Simulation summary

According to r²SCAN+rVV10, an isolated slab with 8 metal-atom layers built from bulk ferroelectric Pca21 Hf₀.₅Zr₀.₅O₂ in the (101) orientation (polarization along c, alternating Hf and Zr planes, biaxially strained by +3%, passivated with 1 OH⁻ (positive face) and 1 H⁺ (negative face) per 39 Å² cell) (remark: not checked against measurements; the bare film is only metastable; sensitive to the arrangement of H) has an ionization energy shift with respect to the bare film (referenced to the bulk band edge, average of both faces) of 0.24 eV.